With LAK on r2SCAN geometries, we obtain for an O atom (bonded to 1 In, 2 Ga and 1 Zn; 2.87 Å from the defect) at an O vacancy holding one H (charge +1; as H on metal; the missing O was bonded to 2 In, 1 Ga and 1 Zn; nearest metals Ga at 1.6 Å, Zn at 2.0 Å, In at 2.2 Å, In at 2.6 Å and Zn at 3.3 Å) in amorphous InGaZnO4 (cooled at 3 K/ps) (remark: such values missed their lab check; a learned potential made the glass) a C_Q (e²qQ/h) of ¹⁷O of 1.81 MHz.